Task: estimate the HSE06 result for the neutral Cu interstitial in K2AlH5 in P4/mmm, tetragonal (supercell size: 32 atoms).
Answer: largest displacement of a host atom 0.276 Å

Task: estimate the PBEsol result for the (110) surface of PtGaGe in F-43m (4.2 Å film).
Answer: density of states within about 0.2 eV of the Fermi energy 0.390 states/eV per atom

Q: What does MS1 give for the (10-11) surface of Ca4Pt2Pd in R-3m (8.3 Å film)?
A: The density of states within about 0.2 eV of the Fermi energy is 0.462 states/eV per atom.

Q: What does r²SCAN+SOC give for a neutral Pd-site vacancy (next to 3 Ca, 5 Pd and 3 Sb) in Ca2Pd9Sb4 in P-3m1, trigonal (supercell size: 45 atoms)?
A: The density of states within about 0.4 eV of the Fermi energy is 0.467 states/eV per atom.

Task: estimate the HSE12s result for a Zr dopant on a Hf site in Hf2Si in I4/mcm, tetragonal (1 out of 16).
Answer: density of states within about 0.4 eV of the Fermi energy 0.324 states/eV per atom

Task: estimate the LDA result for β-LaS2(100) (12.1 Å thin film).
Answer: electron affinity (EA) 3.92 eV

Q: What does LDA give for a Ca dopant on a Ti site in β-Ti3Au in Pm-3n, cubic (1 out of 24) (remark: doubtful: it includes the strain energy of another functional's geometry)?
A: The energy of substitution is 2.15 eV.

Task: estimate the PET-OMat-S (machine-learned potential) result for SrAuAg2 in R3m.
Answer: Hill-averaged shear modulus G_H 17.65 GPa, VRH Young's modulus 46.51 GPa, elastic tensor component C11 92.36 GPa, elastic tensor component C12 46.25 GPa, elastic tensor component C13 21.21 GPa and elastic tensor component C33 49.92 GPa